Computed values

silver diffusing through bulk copper by RPBE (remark: the same calculation in r2SCAN missed its lab check) -> vacancy-mediated migration barrier of substitutional Ag on Cu sites, as an Ag–vacancy pair 0.69 eV